Calculated properties

RhSeBr (space group P21/m) by HSE06 → theoretical bandgap 1.7 eV
strontium palladium antimonide (Sr$_{2}$Pd$_{3}$Sb$_{2}$) (space group No. 12) by r2SCAN → theoretical bandgap 0.0 eV
ordered ZnTe$_{0.125}$Se$_{0.875}$ (space group No. 216) by HSE06 → theoretical bandgap 2.1 eV
sodium palladium oxide (Na$_{2}$Pd$_{3}$O$_{7}$) (space group No. 2) by r2SCAN → theoretical bandgap 1.3 eV
Ba$_{2}$MgB$_{2}$S$_{6}$ (space group No. 12) by HSE06 → theoretical bandgap 2.7 eV
barium lanthanum gallium selenide (Ba$_{2}$LaGaSe$_{5}$) (space group No. 36) by r2SCAN+rVV10 → theoretical bandgap 1.3 eV
potassium protactinium uranium oxide (K$_{2}$PaU$_{3}$O$_{12}$) (space group No. 166) by HSE06 → theoretical bandgap 0.0 eV
strontium cobalt oxide (Sr$_{8}$Co$_{8}$O$_{23}$) (space group No. 107) by HSE06 → theoretical bandgap 0.0 eV
Sn4AsSe3 (space group I4/mmm) by r2SCAN+rVV10 → theoretical bandgap 0.0 eV
Cs2NaNbI6 (space group Fm-3m) by HSE06 → theoretical bandgap 1.4 eV
VCo$_{5}$Ga$_{2}$ intermetallic (space group No. 139) by r2SCAN → theoretical bandgap 0.0 eV
Fe3Cl8 (space group C2/m) by r2SCAN+U+rVV10 → theoretical bandgap 2.1 eV
CaAlSnH (space group P3m1) by HSE06 → theoretical bandgap 0.9 eV
Co2Al2Si (space group P-3m1) by HSE06 → theoretical bandgap 0.0 eV
FeMoSbO$_{6}$ (space group No. 102) by r2SCAN+U → theoretical bandgap 0.9 eV
Ce2ThO6 (space group I4/mmm) by HSE06 → theoretical bandgap 3.5 eV
magnesium indium gallium fluoride (MgInGaF$_{6}$) (space group No. 149) by HSE06 → theoretical bandgap 4.8 eV
Ti2Ir2GaAl (space group P-6m2) by r2SCAN → theoretical bandgap 0.0 eV
La4SbAs2Se (space group P2/m) by r2SCAN+rVV10 → theoretical bandgap 0.0 eV
sodium cerium samarium sulfide (Na$_{3}$Ce$_{2}$SmS$_{6}$) (space group No. 12) by HSE06 (remark: 4f levels left out) → theoretical bandgap 2.9 eV
ordered NaTaSe$_{0.5}$S$_{1.5}$ (space group No. 156) by HSE06 → theoretical bandgap 1.0 eV
Y$_{2}$Bi intermetallic (space group No. 139) by r2SCAN+rVV10 → theoretical bandgap 0.0 eV
zinc vanadium oxide (ZnV$_{3}$O$_{7}$) (space group No. 62) by HSE06 → theoretical bandgap 3.4 eV
barium strontium calcium telluride (Ba$_{3}$SrCa$_{2}$Te$_{6}$) (space group No. 12) by HSE06 → theoretical bandgap 2.2 eV